DFT results

According to DFT-PBE, Al2B3N5 (No. 160) (uniaxially strained by -1.5% along [0001]) has a hole mass (harmonic mean over directions) of 1.092 m_e.
According to rev-vdW-DF2, Mo2Se7TeW2 (No. 6) (ε_biax = -1.5% in the (100) plane) has a hole mass (harmonic mean over directions) of 1.159 m_e, an energy relative to the unstrained cell of 6.403 meV/atom and a mean in-plane stress, positive in tension of -3.207 GPa.
According to SCAN, HfSn3O8 (P-42m) (at 4 GPa) has a hole mass (harmonic mean over directions) of 1.286 m_e.
According to DFT-PBE, a two-dimensional structure of AsBiSe2Te (-2% in-plane biaxial strain) (remark: doubtful) has a hole mass (harmonic mean over directions) of 0.629 m_e.